| Crystal | Symmetry | Case | Method | Remark | Result |
|---|---|---|---|---|---|
| otherwise hydrogen-terminated Si(110) surface | - | band of the antisymmetric stretch of H bonded to two Si (one mode per cell) at the reacting site after the step SiH2Cl* → SiH* + HCl(g) (at two bonded surface atoms (Si-SiH2Cl and Si-H)), 1.3 nm² surface cell | r2SCAN+rVV10 | the product may have lower forms | harmonic wavenumber 1567 cm-1; harmonic wavenumber with D in place of H 1108 cm-1 |
| pristine (0001) facet of β-phase Si3N4 | - | surface N atom (bonded to 2 Si, and to C of the adsorbate; 0.4 Å below the adsorbate-free surface's top heavy atom) beside intact adsorbed RuCp2, areal coverage of 0.67 per square nanometer | r2SCAN ΔSCF on r2SCAN+rVV10 geometries | its lab check passed, but had no case like this; the surface is metastable, as it has a lower form; partly dissociated, with a bond stretched by over 18% | core-level N 1s binding energy (from the vacuum level of the adsorbate-free surface, calibrated to one measured line) 403.10 eV; core-level N 1s binding-energy shift (relative to the substrate's own line) 0.46 eV; initial-state part of the N 1s shift (relative to the substrate's own line) 0.35 eV; final-state (screening) part of the N 1s shift (relative to the substrate's own line) 0.11 eV |
| lithium-intercalated graphite (LiC6) | - | - | r2SCAN + SOC | not checked against measurements | ballistic conductance per area (across the (0001) plane) 0.313 ×10¹⁵ S/m²; ballistic conductance per area (across the (10-10) plane) 0.712 ×10¹⁵ S/m²; ballistic conductance per area (across the (11-20) plane) 0.705 ×10¹⁵ S/m²; ballistic conductance per area (across the (10-11) plane) 0.543 ×10¹⁵ S/m²; ballistic conductance per area (mean over all planes) 0.594 ×10¹⁵ S/m² |
| reaction Al(CH3CH(CH2)CH3)2(Cp)* → Al(CH3CH(CH2)CH3)2* + (Cp)* on Al-terminated Al3Ti(110) | - | - | rev-vdW-DF2 | this method puts whole depositions too far uphill | reaction energy (each species adsorbed separately) -0.78 eV |
| monoclinic HfO2 | P21/c | F-for-O substitution, lowest-energy configuration for each charge state | HSEsol | the supercell may bias an open shell's anisotropy; not checked against measurements | lowest principal value of the elastic dipole (positive if it expands the crystal) (charge 0) -0.1 eV; middle principal value of the elastic dipole (positive if it expands the crystal) (charge 0) 1.4 eV; highest principal value of the elastic dipole (positive if it expands the crystal) (charge 0) 5.3 eV |
| oxygen interstitial defect in a-In-Zn-O, In/Zn = 5/1 | - | at a site where it rests at charge 0 as a peroxide ion, with O bonded to In at 2.19 Å, In at 2.26 Å, In at 2.37 Å, and O bonded to In at 2.18 Å, Zn at 2.20 Å, In at 2.23 Å | r2SCAN | a learned potential made the glass; not checked against measurements, and a related check on crystals missed; a single hole may be bound too weakly; one site in one model; a lower form of another sort isn't counted | transition level below conduction band (0/-1) 0.22 eV; transition level below conduction band (-1/-2) 0.62 eV; transition level above valence band (0/-1) 0.65 eV; transition level above valence band (-1/-2) 0.24 eV |
| gaseous WF(OH) | - | name: fluoro(hydroxo)tungsten | ωB97M-V//ωB97X-D3(BJ) | not checked against measurements; a ground state's spin is unsure | vertical ionization energy 7.93 eV; adiabatic ionization energy 7.87 eV; vertical electron affinity 0.44 eV; adiabatic electron affinity 0.70 eV |
| Si2 Ti1 | Fddd | migration of the F interstitial | r2SCAN+rVV10 on rescaled r2SCAN geometries | not checked against measurements | migration barrier for diffusion in three dimensions (without zero-point energy) 0.58 eV; migration barrier for diffusion in three dimensions (with zero-point energy from r2SCAN) 0.58 eV |